First-principles data

titanium tin platinum sulfide TiSnPtS6 [P3m1], at the lattice parameters of TiSnPtSe6 by mBEEF => calculated smallest direct gap 0.670 eV
Li2TeIBr5 [Cm], uniaxial [100] strain of -1% by HSE06+D3 => calculated smallest direct gap 2.847 eV, energy relative to the unstrained cell 0.305 meV/atom, uniaxial stress, positive in tension -0.320 GPa
RbAsS2 [Cc], biaxial ε_∥ = +2%, (010) plane by M06-SX => calculated smallest direct gap 3.108 eV
Pb2MgSSe2 [Imm2] by M11 => calculated smallest direct gap 5.942 eV
Ga3PAsSb [Cm] by DFT-LDA => calculated smallest direct gap 0.147 eV
barium yttrium bismuth oxide Ba4Y3BiO10 [P1] by HSE => calculated smallest direct gap 4.427 eV
ordered Sn0.5Ge0.25Si0.25 [R3m] by evGW0@r2SCAN => calculated smallest direct gap 0.632 eV
BiIn2SbS6 [Pmn21], biaxial ε_∥ = -0.75%, (100) plane by GGA-PBEsol => calculated smallest direct gap 1.423 eV